Calculated properties

According to rev-vdW-DF2, Ni(CO)2 on Ni-terminated delta-Ni2Si(100) (axes b < a < c) has a net Bader charge on the adsorbate of -0.42 e, a work function change on adsorption (one adsorbate per 1.05 nm²) of 0.55 eV and a highest harmonic wavenumber of the adsorbate of 1894 cm-1.
At the r2SCAN+rVV10 level, tetrakis(dimethylamido)hafnium adsorbed on a full inhibitor layer of ethanol (bound by EtOH + OH* → C2H5O* + H2O; 3.4 per nm²), less one molecule per cell, on amorphous MoO3 with 4.1 OH per nm² (a model of molybdenum's native oxide) (1.46 nm² cell) (remark: not checked against measurements; a structure isn't fully relaxed; one patch of a glass that a learned potential made) shows a molecular adsorption energy (negative if bound) of -2.22 eV.
At the LDA on r2SCAN+rVV10 geometries level, ferroelectric orthorhombic (Pca2_1) ZrO2(111) sandwiched between short-circuited W(111) electrodes (6 cation layers thick, bcc W strained to match the film, single domain with abrupt interfaces, polarization relative to cubic fluorite) (remark: not checked against measurements; the electrode is strained by up to 7.2%) shows an out-of-plane electric field in the film (negative if it opposes the polarization) of 1.1 MV/cm.
At the DFT (r2SCAN) level, an In atom (neighbours O at 2.02, 2.05, 2.12 and 2.15 Å; nearest metal Zn at 3.14 Å; 3.97 Å from the defect) at an O vacancy holding one H (charge 0; as H on metal; the missing O was bonded to 2 Ga and 1 Zn; nearest metals Ga at 1.9 Å, Zn at 2.5 Å, Ga at 2.7 Å, Zn at 3.1 Å and Zn at 3.2 Å) in amorphous In-Ga-Zn oxide (In:Ga:Zn = 1:1:2) (remark: not checked against measurements; a learned potential made the glass; this method's Ga and In couplings were 30 to 70% too small in two measured radicals; the isotropic part lacks core polarization; this form is never the stable one in HSE06) shows an isotropic ¹¹⁵In hyperfine coupling of 49.8 MHz, a principal ¹¹⁵In hyperfine value (smallest in size) of 48.0 MHz, a principal ¹¹⁵In hyperfine value (middle in size) of 48.6 MHz and a principal ¹¹⁵In hyperfine value (largest in size) of 52.7 MHz.
At the TASK level, interstitial H near the interface of nitrided SiO2 on the polar faces of 4H-SiC (3.5 Å into the amorphous SiO2 from interface 1, the Si face, (0001), of 4H-SiC against nitrided SiO2, bonded to 1 C at charge +1, bonded to 1 Si at charge -1) (remark: one site in one model; its depth differs with its charge; the same calculation in HSE06 missed its lab check) shows an effective correlation energy U (charge 0) of -3.40 eV.
According to hybrid DFT (HSE06), the Fe_Si defect in 4H-silicon carbide in P6_3mc, #186 (4H, hexagonal silicon site, neutral charge state) (remark: from a small supercell, whose images affect the defect strongly) has a distance from Fe to C (the 3 nearest C) of 1.89 Å, a stretching force constant between Fe and C (the 3 nearest C) of 10.5 eV/Å², a distance from Fe to C (the 4th nearest C) of 1.91 Å and a stretching force constant between Fe and C (the 4th nearest C) of 10.5 eV/Å².
According to HISS, the S_O defect in cubic indium oxide (spin state with total moment 0 μB for defect charge +2 and 1 μB for defect charge +1) (remark: a lower electronic state was found; one charge is never the lowest (negative U); such values missed their lab check) has a relaxation energy (charge +2, from the geometry of charge +1) of 2.81 eV, a Huang Rhys factor (charge +2, from the geometry of charge +1) of 57, an effective phonon energy (charge +2, along the +2/+1 configuration coordinate) of 48 meV and an effective phonon energy (charge +1, along the +2/+1 configuration coordinate) of 25 meV.
According to B2GP-PLYP-D3(BJ)//ωB97X-D3(BJ), the reaction B2H6(g) → 2 BH3(g) (remark: not checked against measurements) has a bond dissociation energy at 0 K of 1.52 eV.
At the DFT (r2SCAN) level, the Y_Si substitution in the Ru(0001)/amorphous SiO2/Ru(0001) sandwich containing 1.1 extra O per nm² (2.6 Å from the electrode's outer plane at interface 1, at a site bonded to 4 O, 10.5×10¹³ per cm²) (remark: one site in one model; not checked against measurements) shows a formation energy at the electrode's Fermi level (against hcp Y and Si) of -1.64 eV.
According to ωB97M-V/SMD//B3LYP-D4, the acid hydrolysis of the Si–Cl bond in Si(SiH3)3–Cl (a cluster model of halogen-etched silicon) by H3O⁺ in aqueous solution (with 3 extra explicit water molecules and 1 M etchant, via an associative route) (remark: this method missed its lab check; the change with temperature is unreliable; probably too high, as the hydronium must stay beside the bond) has a Gibbs energy barrier at 80 °C (largest rise from the reactants or any minimum reached first) of 90.1 kJ/mol, a log10 of the Eyring rate per bond in s⁻¹ (80 °C, 1 mol/L of etchant) of -0.5, a Gibbs energy barrier at 160 °C (largest rise from the reactants or any minimum reached first) of 107.2 kJ/mol and a log10 of the Eyring rate per bond in s⁻¹ (160 °C, 1 mol/L of etchant) of 0.0.
At the RPBE level, tetragonal tungsten disilicide in I4/mmm, #139 (C11b, shear along [1-11] on (110) superimposed on a constant 8 GPa hydrostatic pressure, remaining stresses relaxed, stress and strain zeroed at the hydrostatic state) shows a true shear stress (at 1.4% shear strain) of 2.79 GPa, a true shear stress (at 3.5% shear strain) of 6.89 GPa, a true shear stress (at 7% shear strain) of 13.3 GPa, a true shear stress (at 10.5% shear strain) of 18.7 GPa, a true shear stress (at 14% shear strain) of 23.2 GPa and a true shear stress (at 17.5% shear strain) of 26.6 GPa.
At the rev-vdW-DF2 level, N_W in free-standing monolayer WSi2N4 (remark: not checked against measurements) shows a formation energy when neutral (from N2 gas and bcc W) of 9.63 eV.
At the r2SCAN+rVV10 level, the etch step (*N)3Si(NH2) + HF(g) + HF(g) → (*N)2SiF(NH2) + *NH + HF(g) (HF breaking the Si-N back bond, with a second HF as the proton's relay) on (10-10) surface of β-Si3N4 terminated by NH2 (4.5 nm⁻²) and NH (4.5 nm⁻²) (lateral cell size: 1.32 nm²) (remark: the saddle covers only a later part of the step) shows a zero-point correction to the transition-state energy (relative to the separated reactants) of 0.16 eV.
At the r2SCAN+rVV10 level, one Ag atom on free-standing monolayer h-BN with a single B vacancy, at 4% biaxial tension (where it lands) (remark: this method missed its lab check) shows a distance from the sheet's mid-plane of 1.15 Å.
At the PBE0-D3(BJ)//ωB97X-D3(BJ) level, the gas-phase ion-pair formation e⁻ + MoO(acac) → Mo(acac)⁺ + O⁻ + e⁻ (acac: acetylacetonato) (remark: not checked against measurements; a ground state's spin is unsure) shows a thermochemical threshold energy at 0 K of 10.95 eV.
According to DD-r2SCAN + one-dimensional multiphonon theory with HSE06 coupling, the V_Ga defect in monoclinic IGZO in P2/m, #10 (cation-ordered cell, M = 1 μB at charge 0, M = 0 μB at charge -1) (remark: one charge is never the lowest (negative U); the same atoms are lower as another defect; from an extrapolated curve; near or past the s-wave limit, so it only shows fast capture; depends on where the coupling is taken; such values missed their lab check badly, and real capture can be far faster) has a direct multiphonon capture cross-section at 300 K (hole capture at charge -1) of 3.3e-16 cm².